r2SCAN+D3(BJ)-ATM run on tetragonal Zr₂AgAl [P4/mmm], neutral native Al interstitial (Alᵢ), 32 atoms per supercell, pure elements as reference finished: formation energy = 1.70 eV
DFT-PBEsol run on monoclinic In₂Ga₂SnO₈ [C2/m], neutral Sn antisite on the Ga site (Sn_Ga), 39 atoms per supercell, pure elements as reference finished: formation energy = 1.20 eV
rVV10 run on monoclinic TiMo₃STe₇ [Pm], neutral Mo antisite on the Te site (Mo_Te) (site 4 of 7), 24 atoms per supercell, pure elements as reference finished: formation energy = 3.75 eV
DFT (r2SCAN) run on orthorhombic Sc₄In₂AlN₇ [Imm2], neutral In antisite on the Sc site (In_Sc) (site 4 of 4), 28 atoms per supercell, pure elements as reference finished: formation energy = 4.76 eV
DFT (r2SCAN) run on zinc-blende InAs [F-43m], neutral As vacancy, 32-atom cell, In-rich finished: formation energy = 2.33 eV
SCAN+rVV10 run on monoclinic TiSnPt₂S₈ [P2/m], neutral Sn antisite on the S site (Sn_S) (site 4 of 4), 24 atoms per supercell, pure elements as reference (remark: doubtful: it includes the strain energy of another functional's geometry) finished: formation energy = 1.22 eV
r2SCAN+SOC run on cubic Ca₄Ir [Pm3̄m], neutral Ca vacancy (V_Ca) (12-fold site), Ca-rich limit, 40-atom supercell (remark: doubtful) finished: formation energy = 0.40 eV
DFT-PBEsol run on monoclinic Sc₃InAl₂N₆ [C2/m], neutral N vacancy (V_N) (next to 3 Al and 3 Sc), 36 atoms per supercell, pure elements as reference finished: formation energy = 3.98 eV
PET-OMAD-S (machine-learned potential) run on trigonal InGa₅P₃As₃ [P3m1], neutral Ga vacancy (V_Ga) (site 5 of 5), 36 atoms per supercell, pure elements as reference finished: formation energy = 3.40 eV
r2SCAN+D3(BJ)-ATM run on GaTaO4 [Pnc2], neutral Ta vacancy, 24-atom cell, from the pure elements finished: formation energy = 18.15 eV
DFT (LDA) run on monoclinic Ti₅CuSb₂ [C2/c], neutral Sb antisite on the Cu site (Sb_Cu), 32 atoms per supercell, pure elements as reference (remark: doubtful: it includes the strain energy of another functional's geometry) finished: formation energy = -1.88 eV
HSE06+D3(BJ) run on trigonal MoVS₃Se [P3m1], neutral Mo vacancy (Vac_Mo) (next to 3 S and 3 Se), 36 atoms per supercell, pure elements as reference (remark: doubtful: it includes the strain energy of another functional's geometry) finished: formation energy = 6.97 eV
AM05 run on Cs2ZrO3 [Cmcm], neutral Cs vacancy, 36-atom cell, from the pure elements (remark: doubtful: it includes the strain energy of another functional's geometry) finished: formation energy = 3.16 eV
PET-OMat-S (machine-learned potential) run on orthorhombic Ti₃WMo₂B₄ [Amm2], neutral B vacancy (V_B) (site 1 of 3), 30 atoms per supercell, pure elements as reference finished: formation energy = 2.60 eV
DFT (r2SCAN) run on orthorhombic Al₂PAs [Pca2₁], neutral Al vacancy (V_Al) (next to 3 As and 1 P), 32 atoms per supercell, pure elements as reference finished: formation energy = 3.56 eV
hybrid DFT (HSE06) run on rhombohedral NiAuCu₂Zn₄ [R3̄m], neutral Zn vacancy (V_Zn) (next to 3 Au, 4 Cu, 1 Ni and 6 Zn), 32 atoms per supercell, pure elements as reference (remark: doubtful: it includes the strain energy of another functional's geometry) finished: formation energy = 1.02 eV
r2SCAN+rVV10 run on triclinic Mo₂NiAl₉ [P1], neutral N interstitial defect (Nᵢ), 36 atoms per supercell, pure elements as reference finished: formation energy = -0.19 eV
DFT (r2SCAN) run on monoclinic Sc₃Rh₇P₄ [C2/m], neutral Sc vacancy (V_Sc) (14-fold site), 28 atoms per supercell, pure elements as reference finished: formation energy = 3.73 eV
vdW-DF-C09 run on orthorhombic BaLaNO [Pmc2₁], neutral La vacancy (V_La), 32 atoms per supercell, pure elements as reference (remark: doubtful: it includes the strain energy of another functional's geometry) finished: formation energy = 7.52 eV
BEEF-vdW run on triclinic Y₃RhSi₃ [P1̄], neutral native Y interstitial (Yᵢ), 28 atoms per supercell, pure elements as reference (remark: doubtful: it includes the strain energy of another functional's geometry) finished: formation energy = 4.18 eV
DFT-PBEsol run on triclinic In₅AlN₅As [P1], neutral In vacancy (V_In) (site 3 of 5), 24 atoms per supercell, pure elements as reference (remark: doubtful: a missing or small moment may come from starting with too little spin, or none) finished: formation energy = 4.71 eV
DFT-PBEsol run on monoclinic GaAl₃B₂P₆ [C2], neutral Cu interstitial defect (Cuᵢ), 36 atoms per supercell, pure elements as reference (remark: doubtful) finished: formation energy = 1.76 eV
r2SCAN+rVV10 run on tetragonal Cd₅S₂Se₃ [I4̄m2], neutral Cd vacancy (V_Cd) (next to 4 S), 30 atoms per supercell, pure elements as reference finished: formation energy = 4.51 eV
BEEF-vdW run on hexagonal Hf3Zr3AlBi2 [No. 189], neutral Al antisite on the Bi site, 27-atom cell, from the pure elements finished: formation energy = 0.10 eV